{"compound": "low-cristobalite SiO2(101) carrying 4.9 single (Q³) SiOH groups per 100 Å²", "system": "reaction O-SiH(NMe2)(OH)* + H2O → O-SiH(OH)2* + HNMe2 (co-reactant's ligand exchange; following O-H* + SiH(NMe2)3 → O-SiH(NMe2)2* + HNMe2 and then O-SiH(NMe2)2* + H2O → O-SiH(NMe2)(OH)* + HNMe2; the grafted Si is bonded to one O of the surface), 1.63 nm² supercell", "method": "transition-state theory on HSE06-D3(BJ)//r2SCAN+rVV10", "remark": "r2SCAN+rVV10 missed its lab check on barriers; a higher saddle may lie on the way; the products lie above the transition state", "log10 of the rate of crossing the barrier in s⁻¹ (from the gas at 1 Torr, per free site, 100 °C)": -0.5, "log10 of the rate of crossing the barrier in s⁻¹ (from the gas at 1 Torr, per free site, 200 °C)": -0.1, "log10 of the rate of crossing the barrier in s⁻¹ (from the gas at 1 Torr, per free site, 300 °C)": 0.2, "log10 of the rate of crossing the barrier in s⁻¹ (from the gas at 1 Torr, per free site, 400 °C)": 0.4, "log10 of the rate constant of crossing the barrier in s⁻¹ (from the adsorbed state, 100 °C)": -0.4, "log10 of the rate constant of crossing the barrier in s⁻¹ (from the adsorbed state, 200 °C)": 2.2}